rhombohedral Cd<sub>3</sub>ZnSeTe<sub>3</sub> (space group R3m), (10-10) plane strained biaxially by -1.5% by SevenNet-0 (machine-learned potential) => ΔE vs. the undeformed cell 2.198 meV atom⁻¹, half-trace of the in-plane stress tensor (compression negative) -0.745 GPa
triclinic GaPOS<sub>3</sub> (space group P1), uniaxial strain ε = +1.2% along [001] by DD-r2SCANH => theoretical E<sub>g</sub> 5.00 eV